With r2SCAN, we obtain for recoil-free γ-ray resonance absorption by antimony-121 in RbCoSbF₆ [P3] a chemical isomer shift of antimony with respect to InSb of -8.43 mm/s, a Sb quadrupole coupling constant of 8.72 mm/s, an antimony electric field gradient (V_zz) of -19.9 ×10²¹ V/m² and a quadrupole asymmetry parameter for antimony of 0.00.